DFT results

Crystal, Case, Theory, Remark, Energy change on ligand uptake [eV]
"m-HfO2(-111), clean surface", "reaction Hf(SCH3)2* + CH3SH(g) → Hf(SCH3)3* + H* (on O) at a top Hf atom (originally bonded to 6 O), 1.31 nm² cell", HSE06-D3(BJ)//r²SCAN+rVV10, not checked against measurements; a state may be metastable, 0.00